Relaxed structures from a DFT study of a neutral S atom on N's site in H-covered GaN(0001)

They can include metastable forms and reference structures, such as a clean host or a free molecule. Learned potentials proposed many of the starting structures, and made any amorphous part.

A slab (B3F9Ga60H18N59S), relaxed in r2SCAN+rVV10 with the first 45 atoms held:
150
Lattice="11.0051 0 0 -5.5026 9.5307 0 0 0 27.5" pbc="T T F"
F 0.544 0.077 6
F 2.546 1.078 6
F 7.915 2.021 6
F 6.047 3.254 6
F 8.049 4.255 6
F 2.412 5.198 6
F 0.545 6.431 6
F 2.546 7.432 6
F -3.091 8.375 6
B 1.834 0 6.457
B 7.337 3.177 6.457
B 1.834 6.354 6.457
H 7.337 0 6.987
H -0.917 1.588 6.987
H 4.586 1.588 6.987
H 1.834 3.177 6.987
H -0.917 4.765 6.987
H 4.585 4.765 6.987
H -3.668 6.354 6.987
H -0.917 7.942 6.987
H 4.585 7.942 6.987
N 1.834 0 7.997
N 7.337 0 7.997
N -0.917 1.588 7.997
N 4.586 1.588 7.997
N 1.834 3.177 7.997
N 7.337 3.177 7.997
N -0.917 4.765 7.997
N 4.585 4.765 7.997
N -3.668 6.354 7.997
N 1.834 6.354 7.997
N -0.917 7.942 7.997
N 4.585 7.942 7.997
Ga 3.668 0 8.635
Ga 9.171 0 8.635
Ga 0.917 1.588 8.635
Ga 6.42 1.588 8.635
Ga -1.834 3.177 8.635
Ga 3.668 3.177 8.635
Ga 0.917 4.765 8.635
Ga 6.42 4.765 8.635
Ga -1.834 6.354 8.635
Ga 3.668 6.354 8.635
Ga -4.585 7.942 8.635
Ga 0.917 7.942 8.635
N 3.671 0.006 10.593
N 0.898 1.569 10.569
N 6.419 1.586 10.587
N -1.822 3.177 10.593
N 3.696 3.177 10.56
N 0.898 4.784 10.568
N 6.419 4.767 10.587
N 3.671 6.348 10.593
N -1.834 6.358 10.578
N 0.908 7.949 10.587
N 6.411 7.934 10.587
N 3.668 9.526 10.578
Ga 1.832 3.176 10.989
Ga 7.335 0 11.237
Ga 7.341 3.177 11.239
Ga 1.835 6.368 11.238
Ga 7.335 6.353 11.237
Ga -3.668 9.516 11.238
Ga 4.598 1.579 11.254
Ga 10.074 1.583 11.253
Ga -0.931 4.77 11.253
Ga 4.597 4.775 11.254
Ga -0.92 7.947 11.254
Ga 4.583 7.937 11.254
N 7.338 0.001 13.182
N 4.632 1.563 13.208
N 10.04 1.561 13.208
S 1.836 3.177 13.225
N 7.351 3.178 13.2
N -0.965 4.794 13.208
N 4.632 4.793 13.208
N -3.667 6.354 13.182
N 1.834 6.409 13.2
N 4.578 7.931 13.207
N -0.925 7.955 13.207
N -3.669 9.477 13.2
Ga 3.665 0.003 13.89
Ga 6.469 1.576 13.865
Ga -1.833 3.177 13.889
Ga 6.469 4.779 13.865
Ga -1.871 6.389 13.869
Ga 3.665 6.352 13.889
Ga 6.408 7.894 13.864
Ga 0.906 7.991 13.865
Ga 3.631 9.496 13.869
Ga 0.773 1.336 13.969
Ga 3.959 3.178 13.974
Ga 0.773 5.019 13.97
N 3.665 0.004 15.846
N 6.428 1.583 15.807
N -1.83 3.176 15.846
N 6.429 4.77 15.807
N 3.665 6.349 15.846
N -1.844 6.358 15.81
N 6.419 7.931 15.808
N 0.917 7.952 15.807
N 3.658 9.525 15.81
N 0.901 1.561 15.857
N 3.699 3.177 15.86
N 0.901 4.792 15.857
Ga 7.336 0 16.517
Ga 4.617 1.591 16.504
Ga 10.075 1.559 16.503
Ga 1.834 3.177 16.494
Ga 7.311 3.177 16.473
Ga -0.93 4.794 16.503
Ga 4.617 4.762 16.503
Ga -3.669 6.354 16.517
Ga 1.815 6.379 16.503
Ga -0.905 7.92 16.472
Ga 4.598 7.964 16.473
Ga -3.688 9.505 16.503
N 7.336 0.001 18.427
N 4.601 1.602 18.448
N 10.091 1.57 18.449
N 1.834 3.178 18.404
N 7.311 3.178 18.428
N -0.914 4.786 18.449
N 4.601 4.754 18.448
N -3.668 6.355 18.427
N 1.816 6.362 18.448
N -0.904 7.921 18.426
N 4.599 7.966 18.427
N -3.686 9.524 18.448
Ga 9.163 3.178 18.771
Ga 3.673 6.362 18.775
Ga -1.83 9.524 18.773
Ga 0.932 1.613 19.183
Ga 6.437 1.568 19.195
Ga 3.641 3.178 19.183
Ga 0.931 4.743 19.183
Ga 6.438 4.787 19.196
Ga -1.861 6.361 19.195
Ga 6.428 7.917 19.195
Ga 0.925 7.969 19.195
Ga 3.642 9.525 19.195
H 0.925 1.604 20.731
H 6.438 1.599 20.742
H 3.652 3.177 20.73
H 0.925 4.75 20.73
H 6.439 4.756 20.742
H -1.835 6.375 20.741
H 6.401 7.933 20.742
H 0.897 7.953 20.742
H 3.667 9.51 20.741

A slab (B3F9Ga60H18N59S, net moment 1 μB), relaxed in r2SCAN+rVV10 with the first 45 atoms held:
150
Lattice="11.0051 0 0 -5.5026 9.5307 0 0 0 27.5" pbc="T T F"
F 0.544 0.077 6
F 2.546 1.078 6
F 7.915 2.021 6
F 6.047 3.254 6
F 8.049 4.255 6
F 2.412 5.198 6
F 0.545 6.431 6
F 2.546 7.432 6
F -3.091 8.375 6
B 1.834 0 6.457
B 7.337 3.177 6.457
B 1.834 6.354 6.457
H 7.337 0 6.987
H -0.917 1.588 6.987
H 4.586 1.588 6.987
H 1.834 3.177 6.987
H -0.917 4.765 6.987
H 4.585 4.765 6.987
H -3.668 6.354 6.987
H -0.917 7.942 6.987
H 4.585 7.942 6.987
N 1.834 0 7.997
N 7.337 0 7.997
N -0.917 1.588 7.997
N 4.586 1.588 7.997
N 1.834 3.177 7.997
N 7.337 3.177 7.997
N -0.917 4.765 7.997
N 4.585 4.765 7.997
N -3.668 6.354 7.997
N 1.834 6.354 7.997
N -0.917 7.942 7.997
N 4.585 7.942 7.997
Ga 3.668 0 8.635
Ga 9.171 0 8.635
Ga 0.917 1.588 8.635
Ga 6.42 1.588 8.635
Ga -1.834 3.177 8.635
Ga 3.668 3.177 8.635
Ga 0.917 4.765 8.635
Ga 6.42 4.765 8.635
Ga -1.834 6.354 8.635
Ga 3.668 6.354 8.635
Ga -4.585 7.942 8.635
Ga 0.917 7.942 8.635
N 3.671 0.007 10.587
N 0.898 1.57 10.563
N 6.42 1.586 10.581
N -1.821 3.177 10.589
N 3.695 3.177 10.555
N 0.898 4.784 10.564
N 6.419 4.768 10.583
N 3.671 6.348 10.589
N -1.834 6.358 10.573
N 0.909 7.95 10.581
N 6.411 7.934 10.581
N 3.669 9.526 10.575
Ga 1.832 3.177 10.994
Ga 7.334 0 11.238
Ga 7.341 3.176 11.239
Ga 1.834 6.369 11.238
Ga 7.335 6.354 11.238
Ga -3.668 9.516 11.237
Ga 4.598 1.579 11.253
Ga 10.076 1.583 11.255
Ga -0.931 4.771 11.254
Ga 4.597 4.774 11.255
Ga -0.92 7.948 11.253
Ga 4.584 7.937 11.255
N 7.337 0 13.172
N 4.633 1.564 13.192
N 10.043 1.558 13.198
S 1.837 3.176 13.217
N 7.352 3.176 13.188
N -0.965 4.797 13.197
N 4.632 4.788 13.199
N -3.667 6.355 13.172
N 1.831 6.41 13.189
N 4.578 7.93 13.197
N -0.926 7.955 13.19
N -3.671 9.476 13.183
Ga 3.664 0.004 13.887
Ga 6.466 1.574 13.868
Ga -1.831 3.177 13.887
Ga 6.471 4.779 13.863
Ga 3.664 6.35 13.887
Ga -1.871 6.395 13.873
Ga 6.411 7.896 13.868
Ga 0.9 7.993 13.869
Ga 3.63 9.495 13.867
Ga 0.778 1.332 13.973
Ga 3.96 3.171 13.979
Ga 0.774 5.017 13.965
N 3.664 0.006 15.809
N 0.906 1.557 15.845
N 6.419 1.582 15.793
N -1.83 3.178 15.827
N 3.7 3.171 15.849
N 0.9 4.795 15.84
N 6.427 4.771 15.791
N -1.843 6.368 15.796
N 3.664 6.351 15.827
N -4.58 7.94 15.793
N 0.908 7.956 15.793
N 3.659 9.527 15.793
Ga 7.33 0.002 16.514
Ga 4.598 1.563 16.542
Ga 10.081 1.559 16.496
Ga 1.835 3.174 16.492
Ga 7.304 3.173 16.465
Ga -0.932 4.803 16.495
Ga 4.615 4.756 16.496
Ga -3.667 6.36 16.514
Ga 1.808 6.386 16.496
Ga -0.922 7.951 16.511
Ga 4.605 7.968 16.465
Ga -3.654 9.507 16.541
N 7.332 0.001 18.412
N 4.598 1.598 18.438
N 10.083 1.569 18.429
N 1.834 3.176 18.389
N 7.312 3.184 18.405
N -0.911 4.781 18.428
N 4.604 4.76 18.429
N -3.668 6.358 18.412
N 1.817 6.357 18.428
N -0.908 7.927 18.414
N 4.591 7.967 18.405
N -3.684 9.525 18.437
Ga 9.162 3.179 18.727
Ga 3.671 6.362 18.727
Ga 0.942 1.591 19.17
Ga 6.413 1.57 19.182
Ga 3.653 3.156 19.169
Ga 0.934 4.735 19.169
Ga 6.443 4.795 19.181
Ga -1.849 6.384 19.18
Ga -4.566 7.939 19.182
Ga 0.898 7.971 19.181
Ga -1.831 9.523 19.182
Ga 3.631 9.526 19.18
H 0.878 1.642 20.713
H 6.497 1.623 20.724
H 3.641 3.238 20.713
H 0.923 4.755 20.713
H 6.439 4.752 20.724
H -1.842 6.317 20.724
H 0.952 7.931 20.725
H 6.351 7.893 20.724
H 3.67 9.507 20.724
